Calculated properties

## B3-type Al<sub>0.83</sub>Sc<sub>0.17</sub>N with Lu at 8.33% cation-site occupancy, zero stress, one Al<sub>36</sub>Sc<sub>8</sub>Lu<sub>4</sub>N<sub>48</sub> special quasirandom structure (SQS)
r²SCAN+rVV10 results
remark: not checked against measurements
a-axis length: 4.508 Å

## Co segregated at the Σ5 (310)[001] symmetric tilt grain boundary in fcc Ir, preferred segregation site, areal solute density 1/0.94 nm⁻²
r²SCAN results
distance between the cobalt solute and its closest iridium neighbor: 2.45 Å
Bader charge of the Co solute: 0.56 e
Hirshfeld magnetic moment of the Co solute: 1.94 μ_B
Voronoi volume V<sub>V</sub> of solute Co: 14.3 Å^3

## gas-phase reaction SnH3(tBu) → SnH3 + tBu
a collision-limit estimate on ωB97M(2)//PBE0-D3(BJ) results
remark: not checked against measurements
log10 k<sub>∞</sub> (s⁻¹), upper bound, 200 °C: -8.6
log10 k<sub>∞</sub> (s⁻¹), upper bound, 300 °C: -3.8
log10 k<sub>∞</sub> (s⁻¹), upper bound, 400 °C: -0.4

## a free-standing (011) film of 8 cation layers cut from polar orthorhombic (Pca21) ZrO2, polar axis c, at -3% biaxial strain, with 1 × (OH⁻ added on the positive face and H⁺ added on the negative face) per 36 Å² cell
r²SCAN+rVV10 results
remark: not checked against measurements; it may have no barrier to the lower form; only metastable
mean nearest-neighbor cation–anion distance in cation layer 7 from the polarization's positive face: 2.150 Å
mean nearest-neighbor cation–anion distance in cation layer 8 from the polarization's positive face: 2.115 Å

## gas-phase reaction AlH2(CH3O) → AlH3 + HCHO
PBE0-D3(BJ) results
ν<sub>imag</sub> of the transition state (magnitude): 356 cm-1
C-H bond length in the transition state (breaking bond): 2.299 Å
Al-O bond length in the transition state (breaking bond): 2.018 Å
transition-state Al–H distance for the bond being formed: 1.636 Å

## OH-terminated amorphous Al<sub>2</sub>O<sub>3</sub> (7.2 OH nm⁻²), inhibitor layer of isopropanol (bound by iPrOH + OH* → C3H7O* + H2O), 1.11 nm² surface unit cell
r²SCAN+rVV10 results
remark: this method missed its lab check on layers' densities and losses; one patch of a glass that a learned potential made; the slab has a lower form
ΔE per molecule added, θ = 0 → 0.9 nm⁻²: -0.29 eV
ΔE per molecule added, θ = 0.9 → 1.8 nm⁻²: -0.18 eV
ΔE per molecule added, θ = 1.8 → 2.7 nm⁻²: -0.24 eV
ΔE per molecule added, θ = 2.7 → 3.6 nm⁻²: -0.12 eV
ΔE per molecule added, θ = 3.6 → 4.5 nm⁻²: 0.41 eV

## the (22-41)[1-100] symmetric tilt grain boundary in hcp Os
PBEsol results
remark: not checked against measurements
separation energy: 6.69 J m-2

## Cl/Pd(110) with 2.3 Cl atoms nm⁻² adsorbed on the originally clean surface, reaction Cl(g) → Cl(surface), surface unit cell of 0.86 nm²
rev-vdW-DF2//r²SCAN+rVV10 results
remark: r2SCAN+rVV10 missed its lab check; its electronic state is in doubt; r2SCAN+rVV10's magnetism here may be an artefact
mean reaction energy between zero coverage and this coverage: -3.36 eV

## bare Mo(110), reaction MoO2Cl2 → MoOCl2* + O* at a full inhibitor layer of pyrrole (bound by pyrrole → C4H4N* + ½ H2; 4.6 per nm²), 1.54 nm² cell
rev-vdW-DF2//r²SCAN+rVV10 results
remark: not checked against measurements; from a constrained structure, not a true saddle; the inhibitors move aside, over an unknown barrier; the top may be a constrained point on the way into the layer
TS energy relative to separated reactants: -0.30 eV
inhibitor-induced shift in transition-state energy (inhibited minus uninhibited surface, each at its best site): 4.34 eV

## Si(100)-(2×1) with two H atoms per dimer, one at each end, C atom (in C11H21O2; bonded to H and 2 C) of reacted 2,2,6,6-tetramethyl-3,5-heptanedione (enol) (turned into C11H21O2 (with H from the slab, on Si)), θ = 0.42 nm⁻²
r²SCAN+rVV10 results
remark: other products may be lower
r(C-H): 1.08 Å
shortest C–C bond length: 1.34 Å
upper end of the C–C bond-length range: 1.50 Å
vertical position with respect to the top non-H surface atom prior to adsorption: 3.5 Å

## In_Al near the a-Al<sub>2</sub>O<sub>3</sub>/a-InGaZnO<sub>4</sub> interface, 5.1 Å from interface 1 in a-Al<sub>2</sub>O<sub>3</sub>, coordinated by 5 O
TASK results
remark: one site in one model; shallow levels aren't counted
stable charge state q for any E<sub>F</sub> in the a-InGaZnO<sub>4</sub> gap: 0.00 e

## pristine TiN(100), reaction [C5H4N]* + Mo(PhEt)2 → [C5H4N]Mo(PhEt)* + PhEt (Mo(PhEt)2 = bis(ethylbenzene)molybdenum) at a full inhibitor layer of pyridine (bound by pyridine → C5H4N* + ½ H2; 4.5 per nm²), 1.78 nm² periodic slab, gas held at 10 Pa
transition-state theory on optB88-vdW//r²SCAN+rVV10 results
remark: not checked against measurements; a structure isn't fully relaxed; from a constrained structure, not a true saddle; its electronic state is in doubt; the final products' energy is unknown; with estimated vibrations
log10 of the site-normalised net rate (s⁻¹) at 150 °C, parallel reactions not considered: -63.1
log10 of the site-normalised net rate (s⁻¹) at 250 °C, parallel reactions not considered: -51.4
log10 of the site-normalised net rate (s⁻¹) at 350 °C, parallel reactions not considered: -43.4

## amorphous Ga-Zn-O with Ga:Zn = 1:2, Zn atom (with a share of the trapped electrons; neighbours O at 2.08, 2.10, 2.14 and 2.20 Å; nearest metal Zn at 2.52 Å; 4.44 Å from the defect) at interstitial H (charge -1; as a hydroxyl; nearest metals Ga at 2.4 Å, Zn at 2.5 Å, Zn at 2.5 Å, Zn at 2.6 Å and Zn at 3.0 Å)
r²SCAN ΔSCF results
remark: not checked against measurements; a learned potential made the glass; it may ionize in a larger cell; metals trap two of the electrons, and in HSE06 such forms are almost never as stable as charge +1; without the cell's charged background, about 0.2 eV higher per unit of positive charge
Zn 2p core-level shift (CLS) from the mean Zn binding energy in the pristine film: -0.43 eV

## amorphous Si3N4 with 4.3 NH2 and 4.3 NH per nm², reaction N-H* + SiH2(NEt2)2 → N-SiH(NEt2)2* + H2 (SiH2(NEt2)2 = bis(diethylamino)silane), 2.33 nm² cell, gas at 10 Pa
transition-state theory on rev-vdW-DF2//r²SCAN+rVV10 results
remark: this method missed its lab check on sticking probabilities; its edge-sharing tetrahedra may be unusually reactive; one patch of a glass that a learned potential made; the slab has a lower form; with estimated vibrations
log10 of the site-normalised net rate (s⁻¹) at 150 °C, parallel reactions not considered: -10.3
log10 of the site-normalised net rate (s⁻¹) at 250 °C, parallel reactions not considered: -8.9
log10 of the site-normalised net rate (s⁻¹) at 350 °C, parallel reactions not considered: -7.9
log10 of the site-normalised net rate (s⁻¹) at 450 °C, parallel reactions not considered: -7.1

## NH3 adsorbed on Si-terminated HfSi(210) (axes b < c < a)
rev-vdW-DF2 results
ZPE change on adsorption: 0.1 eV
q<sub>ads</sub> (Bader): 0.04 e
ΔΦ upon adsorption (1 adsorbate per 1.07 nm²): -0.80 eV
highest harmonic vibrational frequency of the adsorbate: 3452 cm-1

## InGaZnO<sub>4</sub> in a low-density amorphous state at 5.53 g/cm³, H atom (neighbours Ga at 1.57 Å (which has 3 O); nearest O at 2.61 and 2.75 Å) at an O vacancy holding one H (charge -1; as H on metal; the missing O was bonded to 2 In and 1 Ga; nearest metals In at 1.9 Å, Ga at 1.9 Å, In at 2.1 Å, Zn at 3.9 Å and Zn at 3.9 Å)
r²SCAN results
remark: such values missed their lab check, which had only other elements; a learned potential made the glass; metals trap two of the electrons, and in HSE06 such forms are almost never as stable as charge +1
electric quadrupole coupling constant C_Q of the ²H nucleus: 0.072 MHz
asymmetry η<sub>Q</sub> of the quadrupole coupling tensor: 0.07

## the gas-phase abstraction SiH2(CH3)2 + OH → SiH(CH3)2 + H2O
ωB97X-D3(BJ) results
d(Si-H) for the reacting bond of reactant 1: 1.49 Å
Mayer bond order of the reacting Si-H bond in the first reactant: 0.95
Hirshfeld stockholder charge of the first reactant's silicon atom: 0.34 e

## dissociation of adsorbed Al(CH<sub>3</sub>)BrCl into adsorbed AlBrCl and CH<sub>3</sub> on the Al-terminated Al<sub>3</sub>Ta(110) surface
RPBE//rev-vdW-DF2 results
remark: the saddle has no imaginary mode on a rigid slab
activation barrier relative to the adsorbed reactant: 0.81 eV
transition-state energy referenced to the vapour-phase reactant: -0.36 eV

## the reaction hfac* → CF3C(O)CC(CF3)O* + H* on Rh(211), hfac: hexafluoroacetylacetonate
harmonic transition-state theory on r²SCAN+rVV10//rev-vdW-DF2 results
remark: the same calculation in rev-vdW-DF2 missed its lab check on barriers; the slab's lower magnetic state isn't used
log10 of the forward rate constant in s⁻¹ at 200 °C: 2.7
log10 of the forward rate constant in s⁻¹ at 300 °C: 4.6
log10 of the forward rate constant in s⁻¹ at 400 °C: 6.0
log10 of the reverse rate constant in s⁻¹ at 300 °C, per site at unit coverages: 5.3

## clean (110) surface of tungsten, reaction Mo(cht)(CO)3 → C10H7MoO3* + H* (by C-H scission; Mo(cht)(CO)3 = tricarbonyl(cycloheptatriene)molybdenum) at a full inhibitor layer of acetylacetone (enol) (bound by Hacac → C5H7O2* + ½ H2; 2.7 per nm²), 1.48 nm² periodic slab, gas held at 10 Pa
transition-state theory on optB88-vdW//r²SCAN+rVV10 results
remark: not checked against measurements; a product has no bond to the surface, and might desorb; with estimated vibrations
log10 of the site-normalised net rate (s⁻¹) at 150 °C, parallel reactions not considered: -29.4
log10 of the site-normalised net rate (s⁻¹) at 250 °C, parallel reactions not considered: -24.7
log10 of the site-normalised net rate (s⁻¹) at 350 °C, parallel reactions not considered: -21.5

## excess hydrogen atom in a-Ir<sub>45</sub>Ta<sub>55</sub>, 1 cell, minimum-energy site, neighbor distances d(Ta) = 1.90, 1.96, 2.09, 2.11 Å, excl. ZPE
r²SCAN results
remark: this method missed its lab check on diffusion barriers; a learned potential made the glass
incorporation energy per atom at the most stable site (H<sub>2</sub> gas reference): -0.37 eV

## Zn/Si co-substituted AlN in the layered hexagonal phase, kept flat, with cation-site fractions of 16.7% and 16.7%, respectively, zero stress, one Al<sub>32</sub>Zn<sub>8</sub>Si<sub>8</sub>N<sub>48</sub> special quasirandom structure (SQS)
r²SCAN+rVV10 results
remark: not checked against measurements
a-axis length: 3.280 Å
unit-cell edge c: 4.209 Å

## tetragonal SnO<sub>2</sub> (P42/mnm) doped with 8.6×10²⁰ cm⁻³ W (3.12% of the Sn sites), periodic dopants in the neutral charge state, lattice vectors of the r2SCAN-relaxed undoped host, spin-orbit effects omitted
TASK on r²SCAN geometries results
remark: the same calculation in HSE06 missed its lab check; dopant states pin the Fermi level, so the carrier count is an estimate
optical (conductivity) effective mass of electrons: 0.364 m₀
unscreened plasma energy ħω_p: 1.41 eV

## amorphous HfO2 with 6.7 OH per nm², reaction Hf(NMe2)4 → HfC8H24N4(H)* (in which the surface's O-H bond parts, with what it took from the surface in brackets; Hf(NMe2)4 = tetrakis(dimethylamido)hafnium) at a full inhibitor layer of chlorotrimethylsilane (bound by SiMe3Cl + H* → SiC3H9* + HCl; 2.5 per nm²), 1.19 nm² cell, gas at 10 Pa
transition-state theory on r²SCAN+rVV10 results
remark: not checked against measurements; one patch of a glass that a learned potential made; with estimated vibrations
activation energy for reaction out of the adsorbed state from the Arrhenius equation at 250 °C: 0.37 eV
log10 of the forward prefactor in s⁻¹ at 250 °C, with the adsorbed state as the initial state: 10.9
log10[k(250 °C)/s⁻¹] for the adsorbed precursor state reacting: 7.3
log10(forward TOF / s⁻¹) at 250 °C, without the back reaction: -2.3